Calculated properties

BN, recoiling B atom, hexagonal BN structure, bonded to 3 N, 192-atom cell at 0 K, at r2SCAN+rVV10's lattice, kicked along [-1 0.31 0.69 0.57], 47° from pointing at a bonded neighbour, on a line that passes 0.8 Å from the N atom 4.0 Å ahead by r2SCAN molecular dynamics (remark: not checked against measurements) → threshold displacement energy (for any lasting damage) 41.0 eV, threshold displacement energy (for a Frenkel pair, not necessarily of the struck atom) 41.0 eV
GaN [P63mc], recoiling Ga atom, wurtzite structure, bonded to 4 N, 192-atom cell at 0 K, kicked along [-0.7 1 -0.3 0.12], 50° from pointing at a bonded neighbour, on a line that passes 0.8 Å from the Ga atom 3.1 Å ahead by r2SCAN molecular dynamics (remark: not checked against measurements) → threshold displacement energy (for any lasting damage) 34.2 eV, threshold displacement energy (for a Frenkel pair, not necessarily of the struck atom) 34.2 eV
Si2N2O, recoiling N atom, sinoite structure, axes c < b < a, bonded to 3 Si, 200-atom cell at 0 K, kicked along [0.24 -0.08 -1], 35° from pointing at a bonded neighbour, on a line that passes 1.0 Å from the Si atom 1.4 Å ahead by r2SCAN molecular dynamics (remark: this method missed its lab check in oxides) → threshold displacement energy (for any lasting damage) 19.7 eV, threshold displacement energy (for a Frenkel pair, not necessarily of the struck atom) 23.7 eV